DFT results

At the HSE06 level, hexagonal CLu₂S (P6₃/mmc, hexagonal) (on the lattice of Sc2CS) shows a density of states within about 0.2 eV of the Fermi level of 0.021 states/eV per atom. At the DD-RSH-CAM level, monoclinic H₃I₃Se₃Ti₂Zr (Cm, monoclinic) shows a theoretical band gap of 1.82 eV. At the PBEsol level, orthorhombic C₈La₃Y (Immm, orthorhombic) shows a volume of 15.8 Å³/atom. According to r2SCAN, monoclinic ordered Ge₂.₅Sn₁.₅C₃ (Cm, monoclinic) has a lowest optical phonon at the zone centre (negative if imaginary) of 40.01 cm⁻¹.